Calculations on the band of the bend of OH bonded to Hf and Si (one mode per cell) at the reacting site before the step O-HfCl3* + H2S → O-HfCl2(SH)* + HCl (earlier: HfCl4 binds at O-H and loses Cl as HCl) on hydroxylated (101) face of α-cristobalite SiO2 with 4.9 OH nm⁻² present as single silanols (1.6 nm² surface cell) with DFT (PBEsol) (remark: such values missed their lab check in r2SCAN+rVV10) yield a harmonic wavenumber of 1142 cm-1.

With rev-vdW-DF2, we obtain for the band of the antisymmetric Ge-H stretch of GeH3 bonded to Ge (2 modes per cell) at the reacting site after the step GeH4(g) → GeH3* + H* (at neighbouring atoms of two dimers in one row (bare Ge and bare Ge)) on silicon (001) (clean, 2x1 reconstruction) (2.4 nm² surface cell) (remark: the product may have lower forms) a harmonic wavenumber (intensity-weighted mean) of 2078 cm-1.